[PBEsol+DMFT] orthorhombic Al₄Pt₃MnY₂ [C222, #21]: largest lasting magnetic moment of any d shell in the paramagnetic regime = 3.246 μ_B, maximum instantaneous local moment of a d shell = 3.452 μ_B